Calculations on In2 Mg2 Pt1 Ru1 in P4₂/nnm, #134 with DFT (r2SCAN) yield a shear modulus of 52 GPa and a Young's modulus of 133 GPa. With DFT (r2SCAN), we obtain for Al3BC in P63cm a shear modulus of 140 GPa and a Young's modulus of 321 GPa.